[r²SCAN+rVV10] amorphous SiO2 with 4.1 OH per nm², etch step (*O)SiF3 + HF(g) + MeOH(g) → *OH + CH3OH(g) + SiF4(g) (HF breaking the last Si-O back bond, with MeOH as the proton's relay; once the site has reacted with 2 HF), at the Si that starts bonded to F at 1.56, F at 1.57, F at 1.57 and O at 1.60 Å, whose 1.60 Å bond breaks, 1.45 nm² cell (remark: one patch of a glass that a learned potential made; one site of one small amorphous model; the surface is metastable, as it has a lower form): change in the cell's outward dipole (after the step, with any gaseous product gone, from the surface before the step) = 0.09 e Å
[r²SCAN+rVV10] Ge(100)-2×1 with the dangling bond of every dimer atom saturated by one I, etch step (*Ge)2(*GeI)GeI + F2(g) → (*Ge)2GeIF + *GeIF (F2 breaking the Ge-Ge dimer bond), 1.28 nm² slab model: change in the cell's outward dipole (after the step, with any gaseous product gone, from the surface before the step) = 0.01 e Å